Calculated properties

r2SCAN on HSE06 geometries run on 2H-aluminum nitride, S_N–V_N complex, charge +1, spin 1/2, about C1 symmetry, nucleus: Al with 2 N at 1.87 to 1.88 Å and 1 S at 2.27 Å, with the most spin (remark: the isotropic part lacks core polarization) finished: ²⁷Al Fermi contact coupling A_iso = 290 MHz, ²⁷Al dipolar hyperfine coupling b (A_∥ = a_iso + 2b) = 23.4 MHz
r2SCAN on HSE06 geometries run on α-gallium nitride, B_Ga–Fe_Ga complex, charge +1, spin 3, about C1 symmetry, nucleus: Ga with 4 N at 1.93 to 1.94 Å, 4.49 Å from the atom with the most spin (remark: a state with opposed spins is lower; not HSE06's ground state) finished: ⁶⁹Ga quadrupolar coupling constant C_Q = 11.9 MHz, spin density integrated over the atom's Voronoi cell = -0.006 electrons
PBE0-D3(BJ)/SMD//B3LYP-D4 run on hydrolysis of the Si–O bond of Si(CH₃)F₂-OSiH₃ (a low-k organosilicate cluster model) in aqueous solution, in neat water with 3 additional explicit waters, associative route (remark: this method missed its lab check) finished: ΔG(separated reactants → reactant complex) at 25 °C = 24.3 kJ mol⁻¹, first transition-state free energy referenced to the reactants at infinite separation (silicon–oxygen bond formation, 25 °C) = 49.2 kJ mol⁻¹, free energy ΔG of the reaction intermediate referenced to infinitely separated reactants (adduct, 25 °C) = 46.2 kJ mol⁻¹, Gibbs free energy of TS2 (Si–O bond cleavage with 3 H transfers) relative to the separated reactants at 25 °C = 70.2 kJ mol⁻¹, G(product complex) − G(separated reactants) at 25 °C = 24.6 kJ mol⁻¹
DFT (r2SCAN) run on amorphous multicomponent oxide with In, Ga and Zn cations in a mole ratio of 3:1:2, Zn atom (bonded to 4 O; 3.90 Å from the defect) at an O vacancy (charge +2; the missing O was bonded to 4 In; nearest metals In at 2.3 Å, In at 2.4 Å, In at 2.5 Å, In at 2.6 Å and Ga at 3.5 Å) (remark: such values missed their lab check; a learned potential made the glass) finished: ⁶⁷Zn quadrupole coupling C_Q (eQV_zz/h) = -18.1 MHz, electric field gradient asymmetry parameter = 0.74